Task: estimate the G0W0 from r2SCAN result for tetragonal Cs2NaNbS4 (I-42m, tetragonal).
Answer: lowest direct r2SCAN+G0W0 bandgap 4.01 eV and G₀W₀/r²SCAN gap difference Eg(direct) − Eg(fundamental) 0.00 eV

Task: estimate the r2SCAN result for monoclinic CaCO3 (P21, monoclinic).
Answer: calculated density 2.80 g cm⁻³, decomposition energy ΔEd (compound minus competing phases) 15 meV atom⁻¹ and atomization energy per atom 6.06 eV atom⁻¹
In the lab, CaCO3 (R-3c) shows a cohesive energy of 2849.3 kJ/mol (298 K, enthalpy of atomisation at 298.15 K). In the lab, CaCO3 (vaterite) shows a density of 2.645 g/cm³ (298 K).